DFT results

We ran vdW-DF3-opt1 on Ta2Sn3SSe9 in P1 and found that its calculated gap between filled and empty levels is 0.050 eV.

We ran PBEsol on Sb substituting for In (4-fold site) in tetragonal InTe in I4/mcm (1 in 16) and found that its calculated gap between filled and empty levels is 0.000 eV.

When boron substituting for carbon (B_C) (site 4 of 4) in ordered Ta1.75Nb0.25C in P3m1 (8.33% B doping) is calculated with HSE06, the calculated gap between filled and empty levels is 0.000 eV.

When a neutral silicon vacancy (V_Si) (next to 1 Ge and 3 Si) in GeSi2 in Pmna (24-atom simulation cell) is calculated with r2SCAN (remark: doubtful), the calculated gap between filled and empty levels is 0.000 eV.

We ran HSE06+D3(BJ) on germanium substituting for aluminum (Ge_Al) in Ca2Al2Se5 in P-3m1 (1 out of 8) and found that its calculated gap between filled and empty levels is 0.000 eV.

We ran PBEsol on Ag substituting for Zn in Au2ZnAt4 in P-42m (1 in 4) and found that its calculated gap between filled and empty levels is 0.000 eV.

We ran HSE06 on neutral lead on the tellurium site (Pb_Te) in Pb2CdSTe2 in P-3m1 (24-atom simulation cell) and found that its calculated gap between filled and empty levels is 0.000 eV.

We ran r2SCAN+rVV10 on antimony substituting for zinc (Sb_Zn) (next to 1 Se and 3 Te) in MgZn3Se2Te2 in P3m1 (1 out of 12) and found that its calculated gap between filled and empty levels is 0.000 eV.

We ran r2SCAN on Cl substituting for Se in CdHg3Se4 in I-42m (1 in 16) and found that its calculated gap between filled and empty levels is 0.000 eV.

We ran WC on tin substituting for silicon (Sn_Si) in Cu2HgSiSe4 in Pmn21 (1 out of 4) and found that its calculated gap between filled and empty levels is 0.019 eV.

When neutral interstitial oxygen (O_i) in IrIn2BiO8 in Cmmm (24-atom simulation cell) is calculated with r2SCANh (remark: not the ground state), the calculated gap between filled and empty levels is 1.200 eV, the net spin moment of the cell is 4 μB and the largest spin moment on one atom is 0.989 μB.

We ran Hartree-Fock on indium substituting for silicon (In_Si) in MgZnSiO4 in C2/m (1 out of 4) and found that its calculated gap between filled and empty levels is 10.38 eV.

When Ba2LaRuO6 in P-1 is calculated with AM05 (remark: not the ground state; doubtful: the moment doesn't fit the electron count, so bands are partly filled on this k-mesh), the calculated gap between filled and empty levels is 0.000 eV.

We ran HSE06 on In6PSb5 in Cm and found that its calculated gap between filled and empty levels is 0.149 eV.

When ordered Hg0.25Zn0.75O in Pmn21 is calculated with M06-2X, the calculated gap between filled and empty levels is 4.531 eV.

We ran PBEsol on Cd2Hg3S3Se2 in Imm2 and found that its calculated gap between filled and empty levels is 0.000 eV.